GeSi2O6 (C2/c), (001) surface, 9.0 Å film; DFT-HSE06; ionization energy: 9.40 eV
monoclinic CaSb2O4 (C2/m), atomically thin sheet, 1 layer; r2SCAN+D3(BJ); electron affinity: 1.86 eV
orthorhombic ScMo5(100) (Cmmm), 11.1 Å film; DFT-PBEsol; surface energy: 2.64 J/m²
orthorhombic Sr3Mg4Au4 (Immm), point defect Pt_Au (9-fold site), 1 in 12; DFT-r2SCAN; density of states within about 0.4 eV of the Fermi level: 0.451 states/eV per atom